Simulation summary

MACE-MPA-0 (machine-learned potential) predicts that kesterite-type ZnCu2GeTe4 has a cell volume per atom of 28.4 Å³/atom.

hybrid DFT (HSE06) predicts that orthorhombic NbInTlRbTe4 [I222] has a calculated VBM–CBM gap of 1.60 eV.

DFT (PBEsol) gives Sn4PbGeS2Te4 [Cm] a cell volume per atom of 28.3 Å³/atom.

r²SCAN+SOC gives orthorhombic AgCu3K4 [Pmm2] a ΔH_f of 0.30 eV/atom.

hybrid DFT (HSE06) predicts that rhombohedral AlGaIn3N5 [R3m] has a calculated minimum direct band gap of 1.143 eV and a hole effective mass (harmonic mean over directions) of 0.363 m_0.

DFT (LDA) gives TiNb3Co4Ni2Al2 [Cm] (remark: doubtful: it includes the strain energy of another functional's geometry) a ΔE_mix vs. Cmmm Ti2Co2NiAl and Cmmm Nb2Co2NiAl of 16.65 meV/atom.

DFT (PBEsol) predicts that tetragonal Co4MoTi5 [P4/mmm] (-0.75% (110) biaxial strain) has a cell volume per atom of 13.1 Å³/atom.

r²SCAN+SOC gives Heusler AlCo2Nb [Fm-3m] (+1.6% (001) biaxial strain, out-of-plane dimension fixed) a total magnetic moment per atom of 0.50 μ_B/atom. In experiments on unstrained AlCo2Nb (Fm-3m), the saturation moment per atom is 0.338 μB (at 4.2 or 5 K).

PET-OMat-S (machine-learned potential) gives HfPtNiZn [F-43m] (+2% biaxial strain in the (111) plane) a minimum optical phonon frequency ω_min at the Γ point (imaginary modes negative) of 79.49 cm⁻¹.

DFT (PBEsol) gives tetragonal SnIn2Te [I-42d] a bulk modulus of 36 GPa.

WC predicts that tetragonal silver aluminium oxide [I-42d] (remark: doubtful: it includes the strain energy of another functional's geometry) has a relative energy vs. the P63/mmc polymorph of 139.4 meV/atom.

DFT (LDA) predicts that GaAlTeS2 [Cmc21] has a ΔH_f of -0.75 eV/atom.

DFT (r2SCAN) predicts that hexagonal Al3PtTa2 [P6_3/mmc] has a crystal density of 11.47 g cm⁻³, a mean nearest-neighbour (NN) spacing of 2.628 angstrom, a lattice constant a of 5.162 angstrom, a c of 8.002 angstrom and a mean Pt-site bond distance (CN = 6) of 2.518 angstrom.

PET-MAD-S 1.6 (machine-learned potential) gives InGa3P3Sb [P3m1] a bulk modulus of 66 GPa.

HISS predicts that hexagonal Te2Se [P6_3mc] has a calculated minimum direct band gap of 0.949 eV.

DFT (PBEsol) gives triclinic HgCu2Br2I2 [P1] (remark: without LO-TO splitting) an ω_max(Γ) of 166 cm⁻¹.